Computed values

Crystal & System & Method & Remark & E_vac(modified) − E_vac(unmodified), each relative to the potential deep in the slab [eV] \\
\hline
initially bare α-quartz SiO2(0001), closed by siloxane bridges, after replacing 1.4 O per nm² by 2 F each & 1.44 nm² cell & rev-vdW-DF2//r2SCAN+rVV10 & - & 0.13 \\
originally pristine β-phase Si₃N₄(10-10) surface that has adsorbed 4.5 HF per square nanometer & 1.32 nm² cell & RPBE//r2SCAN+rVV10 & a rebuilt layer, which a real surface needn't reach & -0.30 \\
surface formed by adsorbing HBr on bare MgO(100) at an areal density of 5.7 nm⁻² & 1.41 nm² cell & HSE06//r2SCAN+rVV10 & a rebuilt layer, which a real surface needn't reach & 2.86 \\
hydroxylated monoclinic ZrO2(-111), with 4.5 bridging OH per nm², after adsorbing 4.5 HCl per nm² & 1.33 nm² cell & RPBE//r2SCAN+rVV10 & a rebuilt layer, which a real surface needn't reach & 1.60 \\
hydroxylated monoclinic HfO₂(001), with 7.6 bridging OH per nm², after replacing 5.7 OH per nm² by F & 1.05 nm² cell & r2SCAN+rVV10 & - & 0.90 \\
H-terminated Si(110) (one H per top Si atom) with 7.2 H per nm² replaced by Br & 1.25 nm² cell & RPBE//r2SCAN+rVV10 & a rebuilt layer, which a real surface needn't reach; r2SCAN+rVV10 missed its lab check on level shifts & 0.74 \\
surface formed by adsorbing HCl on bare GaN(10-10) at an areal density of 6.1 nm⁻² & 0.99 nm² cell & r2SCAN+rVV10 & - & 1.66 \\
OH-bearing a-Al₂O₃ + 7.2 HF(ads)/nm² in a rearranged geometry & 1.11 nm² cell & r2SCAN+rVV10 & a rebuilt layer, which a real surface needn't reach; one patch of a glass that a learned potential made & 1.61 \\
4H-SiC(0001), with one H on each top Si atom, after adsorbing 6.1 O per nm² & 0.98 nm² cell & r2SCAN+rVV10 & a rebuilt layer, which a real surface needn't reach; on the hexagonally stacked one of this polytype's two terraces; this coverage is unstable against its neighbours, or a lower structure was missed; this method missed its lab check on level shifts & -2.08 \\
a rearranged form of hydroxylated hexagonal La2O3(0001), with OH, after replacing 2.5 OH per nm² by Cl & 1.20 nm² cell & r2SCAN+rVV10 & - & 1.25 \\
rearranged, otherwise clean β-Ga₂O₃(010) slab with HF adsorbed at an areal density of 15.3 nm⁻² & 1.37 nm² cell & rev-vdW-DF2//r2SCAN+rVV10 & a rebuilt layer, which a real surface needn't reach & -0.41 \\
initially bare anatase TiO2(101), after replacing 5.2 O per nm² by 2 Br each & 1.16 nm² cell & r2SCAN+rVV10 & a rebuilt layer, which a real surface needn't reach & 1.20 \\
1L MoS₂, adsorbed hydrogen at an areal density of 5.7 atoms/nm² & 1.40 nm² cell & rev-vdW-DF2//r2SCAN+rVV10 & this coverage is unstable against its neighbours, or a lower structure was missed & -0.35 \\
Si₀.₅Ge₀.₅(100)-(2×1) with one H per dimer atom, after substituting Cl for 3.3 H per nm² & 1.23 nm² cell & RPBE//r2SCAN+rVV10 & one random arrangement of the alloy; r2SCAN+rVV10 missed its lab check on level shifts & 0.62 \\
hydroxylated bixbyite Y2O3(111), with 3.1 bridging OH per nm², after replacing 3.1 OH per nm² by Cl & 1.94 nm² cell & HSE06//r2SCAN+rVV10 & - & 1.80 \\
hydroxylated bixbyite In2O3(111), with 3.4 bridging OH per nm², after replacing 2.3 OH per nm² by Cl & 1.78 nm² cell & RPBE//r2SCAN+rVV10 & - & 1.26 \\
initially bare AlN(10-10), after adsorbing 3.2 HCl per nm² & 0.93 nm² cell & HSE06//r2SCAN+rVV10 & - & 1.47 \\
fluorinated (0001) surface of wurtzite ZnO (5.6 bridging fluorine atoms per nm²) after exchanging 0.9 oxygen atoms per nm² for 2 fluorine atoms apiece & 1.08 nm² cell & r2SCAN+rVV10 & a rebuilt layer, which a real surface needn't reach; the polar slab has an unscreened field & 0.19 \\
bare buckled-dimer Ge(100), p(2×2) cell, following chlorine adsorption to 1.6 × 10¹⁴ cm⁻² & 1.28 nm² cell & rev-vdW-DF2//r2SCAN+rVV10 & r2SCAN+rVV10 missed its lab check on level shifts & 0.53 \\